Calculated properties

compound & system & theory & remark & overall reaction energy per atom removed [eV] \\
\hline
fluorine-passivated β-Ga$_{2}$O$_{3}$(010) with 11.6 fluorine atoms per nm² & reaction Ga* + 3 F* + NMe3(g) → Ga vacancy + GaF3(NMe3)(g) at a top Ga atom (originally bonded to 3 F and 2 O), 1.37 nm² surface cell & r²SCAN+rVV10 & not checked against measurements; the surface is metastable, as it has a lower form & 2.94 \\